Relaxed structures from a DFT study of these cases:
- Si on Al's site in Ni2Al3 (P-3m1)
- Si on Ni's site in Ni2Al3 (P-3m1)
- an added Si atom in Ni2Al3 (P-3m1)

They can include metastable forms and reference structures, such as a clean host or a free molecule. Learned potentials proposed many of the starting structures, and made any amorphous part.

A periodic cell (Al108Ni72Si), relaxed in r2SCAN:
181
Lattice="0 0 14.5981 0 13.878 4.866 -12.0187 6.939 -4.866" pbc="T T T"
Al -10.01 8.098 -3.153
Al -8.036 4.639 -3.142
Al -10.021 5.786 -1.705
Al -12.015 9.256 -1.712
Ni -2.006 1.158 -0.712
Ni -8.014 4.627 -0.709
Ni -4.005 4.627 -0.709
Ni -10.016 8.098 -0.712
Ni -6.009 8.092 -0.712
Ni -8.007 11.571 -0.709
Ni -10.03 15.026 -0.699
Ni -12.011 18.505 -0.709
Al -0.003 0.002 0.003
Al -6.009 3.47 0.006
Al -2.001 3.469 0.003
Al -12.012 6.935 -0.007
Al -8.013 6.941 0.003
Al -4.006 6.941 0.003
Al -10.013 10.412 0.002
Al -6.009 10.405 0.003
Al -7.999 13.884 0.013
Al -10.004 17.356 0.013
Ni -4.004 2.312 0.716
Ni -10.014 5.781 0.712
Ni -6.009 5.785 0.716
Ni -12.016 9.25 0.711
Ni -8.011 9.255 0.713
Ni -10.011 12.728 0.713
Ni -12.011 16.192 0.713
Al -1.997 1.153 1.708
Al -8.008 4.623 1.711
Al -4.011 4.623 1.711
Al 0 4.626 1.711
Al -10.016 8.096 1.711
Al -6.009 8.102 1.708
Al -2.003 8.096 1.711
Al -12.012 11.562 1.712
Al -8.017 11.568 1.713
Al -4.001 11.568 1.713
Al -10.011 15.037 1.718
Al -6.009 15.008 1.724
Al -10.021 5.785 3.15
Al -1.998 5.785 3.15
Al -3.978 2.297 3.154
Al -6.009 5.815 3.154
Al -12.013 9.258 3.159
Al -8.018 9.254 3.154
Al -4.001 9.254 3.154
Al -10.017 12.723 3.157
Al -6.009 12.715 3.161
Al -8.008 16.193 3.166
Ni -8.025 4.633 4.139
Ni -3.994 4.633 4.139
Ni -2 1.155 4.152
Ni -0.001 4.627 4.157
Ni -10.016 8.095 4.157
Ni -6.009 8.099 4.152
Ni -2.003 8.095 4.157
Ni -8.014 11.564 4.154
Ni -4.004 11.564 4.154
Ni -10.012 15.036 4.154
Ni -6.009 15.033 4.157
Al -6.009 3.47 4.624
Al -2.002 3.46 4.858
Al -8.005 6.944 4.858
Al -4.014 6.944 4.858
Al 0 6.939 4.872
Al -10.02 10.409 4.868
Al -6.009 10.417 4.859
Al -1.999 10.409 4.868
Al -12.016 13.88 4.869
Al -8.014 13.877 4.869
Al -4.005 13.877 4.869
Al -10.017 17.347 4.869
Ni -4.071 2.351 5.618
Ni -6.009 5.707 5.618
Ni -10.03 5.791 5.576
Ni -1.988 5.791 5.576
Ni -8.012 9.255 5.577
Ni -4.007 9.255 5.577
Ni -10.019 12.721 5.579
Ni -6.009 12.724 5.578
Ni -2 12.721 5.579
Ni -8.014 16.19 5.582
Al -8.137 4.698 6.547
Al -3.881 4.698 6.547
Al -1.96 1.131 6.558
Al -10.016 8.103 6.578
Al -6.009 8.146 6.558
Al -2.002 8.103 6.578
Al -8.012 11.565 6.577
Al -4.006 11.565 6.577
Al 0 11.559 6.579
Al -10.021 15.031 6.574
Al -6.009 15.04 6.577
Al -6.009 3.47 7.345
Al -3.852 2.224 8.029
Al -10.041 5.797 8.038
Al -1.978 5.797 8.038
Al -6.009 5.96 8.029
Al -8.021 9.254 8.025
Al -3.998 9.254 8.025
Al 0 9.25 8.023
Al -10.014 12.716 8.021
Al -6.009 12.716 8.016
Al -2.005 12.716 8.021
Al -8.04 16.175 8.02
Ni -1.989 1.148 9.033
Ni -7.884 4.552 8.979
Ni -4.135 4.552 8.979
Ni -0.008 4.627 9.023
Ni -10.013 8.088 9.023
Ni -6.009 8.112 9.033
Ni -2.006 8.088 9.023
Ni -12.017 11.564 9.02
Ni -8.011 11.565 9.023
Ni -4.007 11.565 9.023
Ni -0.002 11.564 9.02
Ni -10.019 15.033 9.018
Ni -6.009 15.02 9.005
Al 0 0 9.738
Al -2.015 3.478 9.745
Al -8.014 6.924 9.745
Al -4.005 6.924 9.745
Al -10.014 10.405 9.734
Al -6.009 10.408 9.738
Al -2.005 10.405 9.734
Al -8.021 13.882 9.724
Al -3.998 13.882 9.724
Al -10.016 17.338 9.724
Si -6.009 3.47 9.997
Ni -0.008 2.314 10.445
Ni -10.009 5.779 10.447
Ni -2.009 5.779 10.447
Ni -12.016 9.249 10.445
Ni -8.009 9.245 10.445
Ni -4.01 9.245 10.445
Ni -0.002 9.249 10.445
Ni -10.019 12.72 10.443
Ni -6.009 12.704 10.442
Ni -2 12.72 10.443
Ni -4.055 2.341 10.452
Ni -6.009 5.726 10.452
Ni -7.947 16.229 10.484
Al 0 4.62 11.445
Al -2.008 8.098 11.445
Al -8.019 11.56 11.444
Al -4 11.56 11.444
Al 0 11.565 11.443
Al -6.009 14.89 11.413
Al -10.059 15.009 11.424
Al -2.008 1.159 11.45
Al -3.983 4.639 11.456
Al -6.009 8.09 11.45
Al -4.01 2.315 12.898
Al 0 2.311 12.889
Al -6.009 5.778 12.898
Al -1.998 5.786 12.893
Al -8.011 9.253 12.889
Al -4.008 9.253 12.889
Al -0.004 9.256 12.887
Al -10.013 12.714 12.891
Al -6.009 12.692 12.904
Al -2.006 12.714 12.891
Al -8.167 16.102 12.895
Ni -6.009 15.183 13.845
Ni -2.003 8.098 13.886
Ni -4.011 11.571 13.889
Ni 0.001 11.566 13.889
Al -0.007 6.935 14.592
Al -2.006 10.412 14.6
Al -4.02 13.884 14.611
Ni -2.005 5.781 15.31
Ni -0.003 9.25 15.309
Ni -4.007 9.255 15.311
Ni -6.009 12.729 15.313
Ni -2.008 12.728 15.311
Ni -7.963 16.219 15.318
Al -0.007 11.562 16.31
Al -0.006 9.258 17.757
Al -2.002 12.723 17.755

A periodic cell (Al108Ni72Si), relaxed in r2SCAN:
181
Lattice="0 0 14.5981 0 13.878 4.866 -12.0187 6.939 -4.866" pbc="T T T"
Al -10.01 8.096 -3.154
Al -10.009 5.787 -1.712
Al -12.017 9.249 -1.709
Ni -2.001 1.157 -0.71
Ni -4.024 4.616 -0.705
Ni -10.014 8.096 -0.713
Ni -6.007 8.097 -0.71
Ni -12.016 11.565 -0.713
Ni -8.014 11.568 -0.711
Ni -10.012 15.036 -0.714
Ni -12.017 18.502 -0.711
Al -1.995 3.467 0.008
Al -8.011 6.941 0.001
Al -4.004 6.947 0.008
Al -10.013 10.411 0
Al -6.013 10.412 0.003
Al -12.017 13.879 -0.001
Al -8.011 13.879 0.001
Al -10.014 17.348 0.001
Ni -4.007 2.315 0.712
Ni -10.017 5.787 0.712
Ni -6.008 5.78 0.712
Ni -12.017 9.257 0.711
Ni -8.01 9.254 0.714
Ni -10.012 12.725 0.715
Ni -12.014 16.193 0.715
Al -8.01 4.643 1.711
Al -4.01 4.624 1.718
Al 0.001 4.598 1.71
Al -10.014 8.099 1.71
Al -6.011 8.092 1.712
Al -2.027 8.11 1.71
Al -12.016 11.575 1.709
Al -8.004 11.563 1.708
Al -4.003 11.57 1.712
Al -10.022 15.031 1.716
Al -6.012 15.036 1.711
Al -12.016 18.512 1.708
Al -8.013 18.501 1.711
Al -12.015 9.248 3.147
Al -4.004 2.314 3.156
Al -10.008 5.792 3.158
Al -6.007 5.784 3.156
Al -1.997 5.786 3.156
Al -8.014 9.25 3.155
Al -4.008 9.255 3.157
Al -9.978 12.698 3.159
Al -6.002 12.725 3.154
Al -8.008 16.194 3.154
Ni -12.015 11.549 4.139
Ni -2.003 1.156 4.153
Ni -4.003 4.628 4.154
Ni -10.014 8.102 4.156
Ni -6.009 8.096 4.153
Ni -2.002 8.098 4.153
Ni -8.009 11.567 4.157
Ni -4.005 11.566 4.153
Ni -10.005 15.041 4.178
Ni -6.016 15.035 4.16
Ni -12.015 18.507 4.157
Ni -8.016 18.498 4.16
Al 0.001 0.01 4.862
Al -6.004 3.472 4.863
Al -2.003 3.469 4.866
Al -12.017 6.944 4.867
Al -8.012 6.939 4.865
Al -4.006 6.939 4.866
Al -10.006 10.427 4.867
Al -6 10.404 4.862
Al -2 10.409 4.866
Al -8.003 13.861 4.857
Al -4.004 13.879 4.867
Al 0.001 13.873 4.869
Al -6.019 17.342 4.876
Al -10.025 17.364 4.857
Ni -10.016 5.783 5.578
Ni -6.012 5.78 5.577
Ni -2.005 5.781 5.577
Ni -12.015 9.238 5.57
Ni -8.011 9.256 5.577
Ni -4.001 9.251 5.577
Ni -6.006 12.718 5.578
Ni -2.001 12.723 5.58
Ni -10.095 12.829 5.648
Ni -11.965 16.069 5.648
Ni -8.038 16.176 5.592
Si -9.878 15.114 6.528
Al -2.002 1.158 6.575
Al -8.015 4.629 6.575
Al -4.017 4.62 6.571
Al -10.008 8.093 6.576
Al -6.008 8.096 6.575
Al -1.993 8.092 6.575
Al -7.968 11.541 6.564
Al -4.002 11.564 6.576
Al -5.994 15.029 6.578
Al -2.007 15.035 6.578
Al -12.017 18.554 6.564
Al -11.994 13.892 7.256
Al -10.013 5.782 8.022
Al -6.013 5.786 8.02
Al -2.046 5.758 8.014
Al -12.016 9.217 8.037
Al -8.011 9.242 8.024
Al -4.008 9.257 8.013
Al -0.002 9.297 8.025
Al -9.88 12.622 8.047
Al -5.998 12.724 8.024
Al -2.006 12.721 8.021
Al -7.995 16.201 8.022
Ni -10.087 14.993 8.886
Ni -2.002 1.16 9.021
Ni -8.011 4.624 9.018
Ni -4.011 4.623 9.018
Ni -10.015 8.093 9.022
Ni -6.005 8.094 9.021
Ni -2.015 8.107 9.005
Ni -12.015 11.643 8.975
Ni -7.991 11.553 9.027
Ni -4 11.563 9.022
Ni -6.015 15.036 9.016
Ni -8.014 18.498 9.016
Al -0.018 6.929 9.416
Al -2.011 3.475 9.724
Al -8.01 6.938 9.734
Al -4.005 6.929 9.724
Al -10.021 10.401 9.747
Al -6.005 10.407 9.733
Al -1.982 10.408 9.733
Al -8.011 13.883 9.746
Al -4.006 13.878 9.731
Al -10.01 17.346 9.746
Al -12.015 13.88 9.967
Ni -4.009 2.315 10.443
Ni -10.014 5.784 10.446
Ni -6.008 5.779 10.443
Ni -8.011 9.253 10.445
Ni -4.017 9.262 10.436
Ni -10 12.721 10.45
Ni -6.009 12.721 10.444
Ni -1.999 12.721 10.443
Ni -12.012 16.204 10.45
Ni -8.016 16.189 10.429
Ni -4.009 16.19 10.443
Ni -1.928 5.826 10.485
Al -0.006 4.474 11.418
Al -4.034 4.61 11.429
Al -6.013 8.091 11.443
Al -2.138 8.167 11.418
Al -4.005 11.573 11.442
Al -6.008 15.031 11.441
Al -9.988 15.05 11.424
Al -8.005 11.563 11.451
Al -12.017 18.512 11.451
Al -2.126 5.712 12.914
Al -6.016 5.783 12.89
Al -8.01 9.252 12.889
Al -4.035 9.272 12.903
Al -0.018 9.419 12.914
Al -10.019 12.731 12.886
Al -6.009 12.724 12.888
Al -2.011 12.728 12.89
Al -12.012 16.184 12.886
Al -8.013 16.191 12.886
Al -4.005 16.186 12.886
Ni -1.933 8.06 13.841
Ni -4.009 11.567 13.888
Ni 0 11.59 13.893
Ni -6.01 15.036 13.884
Al -2.013 10.408 14.613
Al -4.006 13.88 14.6
Al -6.017 17.343 14.596
Ni 0.001 2.311 15.312
Ni -2.012 5.778 15.323
Ni -4.007 9.254 15.312
Ni -6.007 12.722 15.312
Ni -2.001 12.722 15.311
Ni -8.017 16.188 15.313
Al -2.008 15.034 16.309
Al -2.002 12.723 17.755
Al -4.009 16.185 17.756
